DFT results

According to r2SCAN molecular dynamics, a primary Al recoil in aluminium arsenide in F$\bar{4}$3m (4 As nearest neighbours, 144-atom supercell at 0 K, initial velocity ~3° from [110] and 38° from the vector to one of those neighbours, aimed to pass 0.2 Å from the Al atom 4.0 Å ahead) (remark: not checked against measurements) has a displacement threshold T$_d$ for residual damage of any type of 11.4 eV and a TDE for Frenkel pair production (PKA or any other atom) of 11.4 eV.
According to r²SCAN, an H atom (neighbours Zn at 1.71 Å (which has 3 O), Zn at 1.73 Å (4 O); nearest O at 2.61 and 2.62 Å) at an O vacancy with one H 2.1 Å away (charge 0; as H on metal; the missing O was bonded to 4 Zn; the metals nearest to the vacant site are Zn at 1.9 Å, Zn at 2.0 Å, Zn at 2.1 Å, Zn at 2.4 Å and Zn at 2.7 Å) in amorphous In-Zn oxide (In:Zn = 1:5) (remark: not checked against measurements; a learned potential made the glass; it may ionize in a larger cell; this form is never the stable one in HSE06) has a ¹H Fermi contact hyperfine coupling of 51.8 MHz, a ¹H A-tensor principal value (smallest by absolute value) of 50.4 MHz, a principal ¹H hyperfine coupling constant of intermediate magnitude of 50.5 MHz and a ¹H hyperfine interaction along the principal axis of strongest coupling of 54.6 MHz.
At the rev-vdW-DF2 level, Ta substituting for Hf in free-standing monolayer 1T-HfS$_2$ (remark: depends on the cell's size; such values missed their lab check) shows a transition level ε(0/-) measured from the VBM of 1.29 eV, a transition level ε(0/-) measured down from the CBM of -0.07 eV and a defect level ε(0/-1) with respect to the vacuum level of -5.23 eV.
According to r²SCAN, an O atom (bonded to 2 Ga and 1 Zn; 2.84 Å from the defect) at an O vacancy (charge 0; the missing O was bonded to 1 In, 1 Ga and 1 Zn; nearest metals Ga at 1.7 Å, In at 1.8 Å, Zn at 1.9 Å, Ga at 3.7 Å and In at 4.0 Å) in amorphous In-Ga-Zn-O (In:Ga:Zn = 1:2:1) (remark: such values missed their lab check; a learned potential made the glass) has a C_Q (e²qQ/h) of ¹⁷O of -6.26 MHz and an asymmetry parameter of the nuclear quadrupole interaction of 0.68.